## H elimination from SiHOC(CH3)(CHC(CH3)(O))* on Sc/Si-terminated ScSi(010), lattice axes ordered c < a < b, yielding SiOC(CH3)(CHC(CH3)(O))* + H*
harmonic transition-state theory on optB88-vdW//rev-vdW-DF2 results
remark: the same calculation in rev-vdW-DF2 missed its lab check on barriers; the barrier may be too low, as DFT didn't follow the whole path
log10(kf/s⁻¹) at 200 °C: 5.3
log10(kf/s⁻¹) at 300 °C: 6.7
log10(kf/s⁻¹) at 400 °C: 7.7
log10 of the site-normalized backward rate constant in s⁻¹ at unit coverages, 300 °C: 6.4

## N on O's site near the interface of SiO2 on the polar faces of 4H-SiC, 0.9 Å into the amorphous SiO2 from interface 1, the Si face, (0001), of 4H-SiC against SiO2, at a site bonded to 2 Si
HSE06 results
remark: one site in one model; its rebonding leaves an atom further out short of a bond; this method missed its lab check
disproportionation energy U_eff for 2 D^q → D^(q+1) + D^(q−1), q = 0: 1.14 eV

## bare Cu(111) surface, one impact of a neutral 5 eV F atom, normal incidence, aim line 0.71 Å off one topmost Cu and 1.90 Å off a second topmost Cu, 0 K
PBEsol on r2SCAN geometries results
remark: not checked against measurements; a longer run might end differently; one trajectory, not a mean
lasting energy change of the relaxed slab holding the F and whatever left it, at rest, relative to the untouched slab and the free projectile: -4.09 eV

## protolytic elimination of HCl from VOCl3 + HCOOH to form VO(HCOO)Cl2 in the gas phase
ωB97X-D3(BJ) results
length of the reacting V–Cl bond in the first reactant: 2.12 Å
MBO of the reacting V–Cl bond in reactant 1: 1.12
Hirshfeld charge of V in the first reactant: 0.45 e
separation between the H and O atoms of the second reactant's reacting bond: 0.97 Å
second-reactant Mayer bond order for the H–O bond that undergoes reaction: 0.95

## unsupported 6-cation-layer HfO2 (001) slab cleaved from the antipolar Pbca phase, indexed to lattice parameters 10.0, 5.2 and 5.0 Å, clean slab, each 52 Å² surface cell containing 1 O vacancy and 2 Y on outermost-layer Hf sites
r2SCAN on r2SCAN+rVV10 geometries results
remark: the same calculation in r2SCAN+rVV10 missed its lab check; includes a rearrangement of a face with the dopants in the middle
ΔE_seg of Y from the middle of the slab (favorable if < 0): -0.641 eV per Y

## the transition state for diffusion of F into the Si-terminated PtSi(011) surface, axes b < a < c, 1.3 F atoms/nm², between its most stable site up to 2.37 Å deep and that 2.37 to 4.73 Å deep
rev-vdW-DF2 results
maximal displacement magnitude among host atoms: 0.71 Å
elastic energy of the host crystal: 2.78 eV

## the reaction Mo((CH3)3CN)2(N(CH3)2)2* → Mo((CH3)3CN)2(N(CH3)2)* + N(CH3)2* on Mo(321) precovered with 5.4 CO per nm², 1.67 nm² cell
RPBE//rev-vdW-DF2 results
remark: the barrier may be far too high, as the path may not begin at the reactant's lowest pose; the reactant is unbound in this method, so this means little
Ea from the adsorbed reactant: 0.96 eV

## SrTiO3–SrHfO3 perovskite superlattice with (001) orientation, 3/1 cation-layer sequence, fully relaxed, Pc symmetry, pseudocubic axes ordered a ≤ b, 0 K single domain, strain frozen
PBEsol results
remark: the same calculation in r2SCAN+rVV10 missed its lab check; functionals disagree on how polar it is; the cell is polar, so this may be a frozen ferroelectric's response; its symmetry isn't settled; omits the quantum motion that keeps real SrTiO3 non-polar
lowest eigenvalue of ε(0): 57.3
second-largest eigenvalue of the total (electronic + ionic) dielectric tensor: 87.7
maximum static dielectric eigenvalue ε_max: 136

## (11-20) facet of α-AlF3, reaction Al(C2H5)* + F* + Zn(C2H5)2(g) → Al(C2H5)2* + ZnF(C2H5)(g) at a top Al atom (originally bonded to 5 F), 1.39 nm² surface cell
rev-vdW-DF2//r2SCAN+rVV10 results
remark: not checked against measurements; a state may be metastable
ΔE_uptake of the ligand: 2.01 eV

## hydroxylated m-ZrO2(001) with 7.5 bridging OH per nm², reaction O-AlMe(OiPr)* + H2O → O-Al(OH)(OiPr)* + CH4 (co-reactant's ligand exchange; following O-H* + AlMe2(OiPr) → O-AlMe(OiPr)* + CH4; the grafted Al is bonded to two O and one OH of the surface), 1.07 nm² supercell
transition-state theory on rev-vdW-DF2//r2SCAN+rVV10 results
remark: r2SCAN+rVV10 missed its lab check on barriers
base-10 log of the elementary-step rate constant, in s⁻¹, from the adsorbed initial state at 400 °C: 6.6

## gaseous Sn(allyl)2, name: bis(allyl)tin
CCSD(T)//ωB97X-D3(BJ) results
remark: not checked against measurements
VIE: 7.77 eV
adiabatic IP (cation undergoes rearrangement): 7.30 eV
AEA with rearrangement upon electron attachment: 0.73 eV
vertical detachment energy (VDE) of the structurally rearranged anion: 1.21 eV

## the intermediate in the aqueous cleavage of the Ge-Ge bond of GeH-Ge at a corner of a ten-atom cage cut from germanium and capped with H, as on a (111) face (a cluster model of germanium) by HF2⁻, 3 further explicit waters, etchant at 1 mol/L, direct path with no adduct; at this point: with the bond broken and a new group on the center
B3LYP-D4/C-PCM results
length of the Ge–Ge bond to the leaving group: 3.781 Å
Ge-F bond length (entering group): 1.873 Å
angle of the new bond relative to the bond to the leaving group: 171 °

## amorphous InZnO_x (In/Zn = 1/2), O atom (bonded to 1 In and 3 Zn; 2.76 Å from the defect) at an O vacancy holding two H (charge 0; as two H on metals; the missing O was bonded to 2 In and 2 Zn; nearest metals Zn at 1.9 Å, In at 2.4 Å, Zn at 2.6 Å, In at 2.8 Å and Zn at 3.0 Å)
r2SCAN results
remark: not checked against measurements; a learned potential made the glass; with the core hole its sign may differ
O 1s BE shift (initial state only) vs. mean O BE of the defect-free film: 0.07 eV
initial-state O 1s core-level binding energy shift relative to the same atom in the defect-free structure: 0.01 eV

## isolated Re atom on substrate-free 1H-MoTe2 single layer with a through-thickness Te divacancy, one Te atom missing from each face at the same lateral site, at the relaxed adatom position
r2SCAN+rVV10 results
Re Bader charge: -0.27 e
Re magnetic moment (Hirshfeld): 0.19 μB
net spin moment: 1 μB
r_min(Re–Mo): 2.37 Å
r_min(Re–Te): 3.03 Å

## clean NiAl(110), ordered monolayer of the carboxylic acid C5H10O2 (R-COOH → RCOO* + ½ H2, R = butyl)
optB88-vdW on rev-vdW-DF2 geometries results
remark: not checked against measurements; a small difference, which magnifies errors
grafting energy per additional molecule between grafting densities of 3.46 and 4.33 nm⁻² (negative = favourable): -2.2 eV

## amorphous GaZnO_x (Ga/Zn = 1/2), Zn atom (bonded to 5 O at 1.95 to 2.12 Å), defect-free, melt-quenched sample 6
LAK on r2SCAN geometries results
remark: such values missed their lab check; a learned potential made the glass
⁶⁷Zn quadrupolar coupling constant C_Q: -22.5 MHz

## amorphous InGaZnO4 with 6.9 OH per nm², band of the symmetric C-H stretch of CH3 bonded to C (3 modes per cell) at the reacting site before the step O-H* + O-SiH2(NHtBu)* → (O)2SiH2* + tBuNH2 (earlier: SiH2(NHtBu)2 binds at O-H and loses NHtBu as tBuNH2), 1.2 nm² cell
rev-vdW-DF2 results
remark: such values missed their lab check in r2SCAN+rVV10; one small patch, and a learned potential made the glass
intensity-weighted average harmonic wavenumber: 2917 1/cm

## SiCl4 adsorbed on Si-terminated IrSi(011) (axes b < a < c) precovered with 2.5 CH2CHCH2 per nm², 1.57 nm² cell
rev-vdW-DF2 results
internal Cl-Si bond length of the adsorbate: 2.04 Å

## rock-salt CaO with 2 Sr for Ca in 16 formula units, one quasi-random cell, stress-free, space group Fmmm
r2SCAN+rVV10 results
remark: not checked against measurements
O character of the VBM: 0.97
normalized projection of the CBM onto Ca atoms: 0.81
normalized projection of the CBM onto Sr atoms: 0.16

## interstitial Zn near the a-SiO2/a-InGaZnO4 interface in structure model 2, 0.7 Å into the amorphous SiO2 from interface 1, bonded to 4 O at charge +2, bonded to 4 O at charge 0, Fermi level at the VBM of amorphous InGaZnO4, against hcp Zn
HISS results
remark: one site in one model; a hybrid's energy for a metal is a doubtful reference; not checked against measurements
formation energy, charge state +1: -2.60 eV

## pristine TiN(100), surface Ti atom (bonded to 5 N, and to N of the adsorbate; 0.2 Å above the adsorbate-free surface's top heavy atom) beside the adsorbed product of the step Zr(NMe2)4 → Zr(NMe2)3* + NMe2*, at a coverage of 0.86/nm²
PBEsol ΔSCF on r2SCAN+rVV10 geometries results
remark: its lab check passed, but had no case like this; the program warned about the relaxation's electronic state; its calibration, in a metal, may not carry over; the product may have lower forms
Ti 2p3/2 core-level binding energy relative to EF (calibrated against one experimental peak): 455.16 eV

## reaction Cu(iPr-amd)* → Cu(CH3CH(CH2)NC(CH3)NCH(CH3)CH3)* + H* on Al-terminated θ-CuAl2(001) precovered with 5.5 C2H5 per nm², 1.83 nm² cell, iPr-amd: N,N'-diisopropylacetamidinate
harmonic transition-state theory on rev-vdW-DF2 results
remark: this method missed its lab check on clean surfaces' barriers; the surface itself rearranges; the layer rearranges into a higher form than its reference, and a lower one may exist; may be too fast, as any rise to the separated fragments isn't counted
log10 of the reactive sticking coefficient at 300 °C, neglecting site blocking by the layer: -6.3

## excess Y atom in non-crystalline W64B20N16, inserted into the largest voids, then relaxed, average over sites
RPBE on r2SCAN geometries results
remark: not checked against measurements; a learned potential made the glass
E_sol (ref. bulk Y): -0.44 eV

## zinc-blende AlAs (F-43m), Te on As's site next to interstitial H, charge 0, C3v symmetry, local vibrational mode: the 2nd highest of 2, a bend or wag of H across its bond to Al, 2-fold degenerate
r2SCAN results
fraction of the mode's kinetic energy localized on the defect's H atom: 0.96

## α-Ga2O3 (R-3c) with Cl on 4.17% of the O sites (2.6×10²¹ cm⁻³), periodic array of neutral dopants, at the undoped r2SCAN lattice, no spin-orbit coupling
r2SCAN results
remark: not checked against measurements
carrier group velocity at the Fermi surface divided by that of the pristine host band, corrected for the array's zone folding: 0.97
fraction of spectral weight remaining in the unfolded band at the Fermi surface (FS): 95 %
proportion of the band's wavefunction weight on Cl sites at E = EF: 2.1 %
band weight on replaced host atom (undoped, at FS): 2.1 %

## fluorinated (-111) facet of m-ZrO2 carrying 18.0 F per square nanometre, reaction Zr* + 4 F* + 2 H2(g) → Zr vacancy + ZrH2F2(g) + 2 HF(g) at a top Zr atom (originally bonded to 6 F; already out on the surface, 6.4 Å from its lattice site), rebuilt surface, 1.33 nm² simulation cell
rev-vdW-DF2//r2SCAN+rVV10 results
remark: r2SCAN+rVV10 missed its lab check on which materials etch; the surface has many rebuilt forms, and lower ones may exist; the surface is metastable, as it has a lower form
ΔE_rxn per atom removed (overall reaction): 6.56 eV

## β-Si3N4(0001) with 6.0 NH2 and 6.0 NH per nm², reaction N-H* + Nb(OEt)5 → N-Nb(OEt)4* + EtOH (first ligand exchange), 1.50 nm² cell
HSE06-D3(BJ)//r2SCAN+rVV10 results
calculated thin-slab band gap including surface states before the reaction: 4.14 eV
slab HOMO energy vs. vacuum before reaction: -4.87 eV
E_LUMO of the slab vs. vacuum (before the step): -0.73 eV
calculated E_LUMO − E_HOMO of the thin slab in the TS configuration (surface states counted): 3.30 eV
calculated thin-slab band gap including surface states after the reaction and removal of any gaseous product: 3.74 eV
vacuum-referenced highest occupied level of the reacted slab once any volatile product has desorbed: -4.93 eV

## initially bare Al(110), then modified (added Br: 6.7 per nm²), recoil ejection of AlBr from the surface, kick along the outward normal to the group AlBr as a whole with ligands that it shared with its neighbours, which has 7 Al-Al, 1 Al-Br and 1 Br-Al bonds to the surface and whose Al lies 2.24 Å below the highest atom, 0.90 nm² cell at 0 K
r2SCAN molecular dynamics results
remark: not checked against measurements
outward translational energy of desorbed AlBr (estimated, 3.651 eV recoil): 0.21 eV
outward translational energy of desorbed AlBr (estimated, 4.343 eV recoil): 1.14 eV

## bare Ru(0001), band of the symmetric Ru-Si stretch of SiH bonded to three Ru (one mode per cell) at the reacting site before the step SiH2* → SiH* + H* (earlier: SiH4 dissociates at its bond to H, then the fragment gives H to the face), 1.0 nm² cell
r2SCAN+rVV10 results
remark: one H had left the Si atom beforehand, which the equation doesn't show
bond length averaged over the stretching bonds: 2.350 Å
Cartesian force constant of the bonded pair projected onto the bond axis: 7.1 eV/Å²

## α-cristobalite SiO2(101) with 4.9 single silanols per nm², band of the Se-H stretch of SeH bonded to Hf (one mode per cell) at the reacting site after the step O-HfCl3* + H2Se → O-HfCl2(SeH)* + HCl (earlier: HfCl4 binds at O-H and loses Cl as HCl), 1.6 nm² cell
PBEsol results
remark: not checked against measurements; the product may have lower forms
IR intensity per cell with the field normal to the surface: 2.3 km/mol

## diamond-cubic Ge (Fd-3m), As on Ge's site next to a vacancy of Ge, at the measured lattice, charge -2, spin 1/2, about Cs symmetry, nucleus: As with 3 Ge at 2.47 to 2.48 Å, part of the defect, 3.52 Å from the atom with the most spin
PBEsol on HSE06 geometries results
remark: probably depends on the cell's size; sensitive to the k-mesh; the isotropic part lacks core polarization; in a test radical the isotropic part was over 25% off the all-electron value
isotropic part of the ⁷⁵As hyperfine interaction: -5.49 MHz
⁷⁵As anisotropic HFCC (A∥ − A_iso)/2: 1.32 MHz

## divanadium nitride (V2N) (P-31m, no. 162), Fe diffusing by the vacancy mechanism, at a V lattice site with a paired V vacancy, rich limits bounded by the pure elements or by spontaneously forming vacancies, no competing compounds included
RPBE on r2SCAN geometries results
remark: the same calculation in r2SCAN missed its lab check; diffusion in real samples may be far faster
activation energy of diffusion with equilibrium vacancies, V-rich: 4.56 eV
activation energy of diffusion with equilibrium vacancies, N-rich: 3.29 eV